Calculated properties

At the r2SCAN level, monoclinic NaCo2S4 (101) in Pm (non-spin-polarized) shows a surface energy of 0.47 J/m2.

At the r²SCAN+U level, monoclinic NdVO3 in P21/m shows a formation energy of -3.22 eV/atom.